crystal & symmetry & functional & shear modulus (VRH average) [GPa] & Young's modulus E in the Hill approximation [GPa] & highest Γ-point phonon frequency of the simulation cell [cm^-1] & mixing energy relative to Y$_2$GeSe and Y$_2$GeS in the R$\bar{3}$m structure [meV/atom] & polycrystalline Poisson's ratio ν (Hill average) & aggregate compressional wave velocity V$_P$ [km/s] \\
\hline
Y$_6$Ge$_3$SeS$_2$ & C2/m, no. 12 & PET-OMAD-S (machine-learned potential) & 43.50 & 109.3 & 241.0 & 3.991 & 0.257 & 4.976 \\